First-principles data

Al₃B₂As₃N₂ in R3m, at 4 gigapascals by GGA-PBE => density ρ 4.233 g/cm3, average nearest-neighbor distance 1.965 angstrom, mean distance d_avg of the 4 nearest atoms from the N site 1.892 angstrom
HgZn₂S₂Se in Imm2 by GGA-PBEsol => density ρ 5.915 g/cm3, average nearest-neighbor distance 2.389 angstrom, lattice parameter a 3.935 angstrom, b-axis lattice constant 3.968 angstrom, lattice parameter c 17.06 angstrom, mean distance d_avg of the 4 nearest atoms from the Hg site 2.582 angstrom